First-principles data

HfSnS4 (space group P3m1), +2% biaxial strain in the (0001) plane, other dimensions held / DFT-PBE / calculated minimum direct energy gap 1.677 eV
ordered Ta0.5Nb0.5Ru3 (space group P4/mmm), +1.5% uniaxial strain along [100] / DFT-r2SCAN / c lattice constant 7.685 Å / theoretical density 12.49 g/cm³ / avg. NN distance rNN 2.724 Å / shortest Ru–X distance (X in the first shell) 2.723 Å / d_max from Ru to its first coordination shell 2.759 Å / average strain perpendicular to the loading direction -0.515 %
Mg3Sn (space group Pm-3m) / DFT (LDA) / electronic density of states near the Fermi level (within about 0.2 eV) 0.411 states/eV per atom
MnIrGa2 (space group P4/mmm), +1% uniaxial strain along [100] / DFT-PBEsol / electronic density of states near the Fermi level (within about 0.2 eV) 0.395 states/eV per atom / avg. Fermi velocity vF 5.497 10⁵ m/s / spin polarisation of the electronic states near the Fermi level -11.69 % / highest spin moment of any atom 2.399 Bohr magnetons / E(ε) − E(0) 0.840 meV/atom / uniaxial stress (tension positive) 1.915 GPa
Ti4CN3 (space group Pm-3m), at 2.5 GPa / BLYP / electronic density of states near the Fermi level (within about 0.2 eV) 0.410 states/eV per atom
SrHfO3 (space group P4/mbm) / SevenNet-0 (machine-learned potential) / heat of formation -3.42 eV per atom [measured: SrHfO3 (monoclinic): formation enthalpy -1783.6 kJ/mol (298 K)]
W4S7Se (space group Pm), +0.5% uniaxial strain along [010] / PBE+D3(BJ) / average volume per atom 17.8 Å³/atom
W2Mo2Te5SSe2 (space group Cm), +2.4% biaxial strain in the (100) plane / r2SCAN+rVV10 / a-axis lattice constant 27.97 Å / b lattice parameter 3.514 Å / c lattice constant 6.079 Å / theoretical density 7.899 g/cm³ / avg. NN distance rNN 2.598 Å / shortest Te–X distance (X in the first shell) 2.720 Å
ordered Sc0.5Al0.5N (space group Pna21), -2.25% biaxial strain in the (100) plane / DFT-PBEsol / a-axis lattice constant 5.963 Å / b lattice parameter 6.695 Å / theoretical density 3.553 g/cm³ / avg. NN distance rNN 1.921 Å / shortest N–X distance (X in the first shell) 1.861 Å / d_max from N to its first coordination shell 2.169 Å
beta-SnF2 (space group P212121) / DFT-PBEsol / calculated bandgap energy 3.08 eV
GeSi3 (space group P2/m), -2.4% biaxial strain in the (100) plane / Tersoff (force field) / E(ε) − E(0) 15.82 meV/atom / mean biaxial stress (tension positive) -5.267 GPa
ordered NaBr0.75Cl0.25 (space group Pm-3m) / DFT-r2SCAN / a-axis lattice constant 5.853 Å / theoretical density 3.040 g/cm³ / avg. NN distance rNN 2.927 Å / shortest Cl–X distance (X in the first shell) 2.927 Å / d_max from Cl to its first coordination shell 2.927 Å
wurtzite GaP / DFT-PBE / compression modulus 76 GPa [measured: GaP (F-43m): bulk modulus 88 GPa (293 K)]
YSc2In2N5 (space group Imm2) / r2SCAN+rVV10+SOC / effective mass of electrons 0.32 m_e
NbOSe, 2D sheet / DFT-PBE / electronic density of states near the Fermi level (within about 0.2 eV) 1.209 states/eV per atom
MoVP2I2 (space group P-6m2), at 1 GPa / DFT (LDA) / electronic density of states near the Fermi level (within about 0.2 eV) 1.094 states/eV per atom / spin polarisation of the electronic states near the Fermi level 39.53 % / highest spin moment of any atom 1.188 Bohr magnetons